Calculations on ordered SrPd2Sn0.5Si1.5 (#115) with DFT (r2SCAN) yield a shear modulus of 37.5 GPa, a Young's modulus of 99.9 GPa, a Poisson ratio of 0.33, a density of 6.81 g/cm³, a hydrostatic bulk modulus of 98.8 GPa and a universal anisotropy index of 0.46.

Calculations on ordered Ga0.5Al0.5Te0.5S0.5 (#156) with r2SCAN+rVV10 yield a shear modulus of 17.0 GPa, a Young's modulus of 42.7 GPa, a Poisson ratio of 0.25, a density of 4.08 g/cm³, a hydrostatic bulk modulus of 23.0 GPa and a universal anisotropy index of 4.5.